DFT results

formula & symmetry & system & functional & remark & result \\
\hline
ordered PbS₀.₈Se₀.₂ & No. 12 & (100) surface plane, 18.5 Å thick layer & DFT (LDA) & - & calculated smallest direct gap 0.536 eV \\
Al₂Ga₂AsSb₃ & No. 160 & Si-for-Al substitution (site 1 of 2), site fraction 1/8 & DFT (LDA) & doubtful: it includes the strain energy of another functional's geometry & substitution energy 1.35 eV \\
GaBiO₃ & No. 161 & - & DFT-PBE & - & lattice constant a 5.598 Å; lattice constant c 13.98 Å; density 8.579 g/cm³; mean distance to the nearest neighbour 2.026 Å; mean distance from Ga to its 6 nearest neighbours 2.043 Å \\
NiPd & No. 59 & (001) surface plane, 16.2 Å thick layer & DFT-PBE & - & work function 4.63 eV \\